Computed values

bixbyite In2O3 (Ia-3), Mo on In's site next to interstitial F, charge +1, spin 1/2, on the In site with 6 O at a mean 2.19 Å, about C1 symmetry, nucleus: In with 6 O at 2.11 to 2.27 Å, 3.39 Å from the atom with the most spin / HSE06 (remark: the isotropic part lacks core polarization) / isotropic ¹¹⁵In hyperfine coupling a 107 MHz / axial ¹¹⁵In hyperfine coupling b (A∥ = a + 2b) 3.32 MHz
InP (indium monophosphide), Cd_{In}-Cd_{In} associate, charge -1, spin 1/2, about C2v symmetry, nucleus: In with 4 P at 2.55 to 2.56 Å, 10.54 Å from the atom with the most spin, mean of 2 alike / PBEsol on HSE06 geometries (remark: probably depends on the cell's size; rough, as it's sensitive to the k-mesh; the isotropic part lacks core polarization) / isotropic ¹¹⁵In hyperfine coupling a -12.2 MHz / axial ¹¹⁵In hyperfine coupling b (A∥ = a + 2b) 2.03 MHz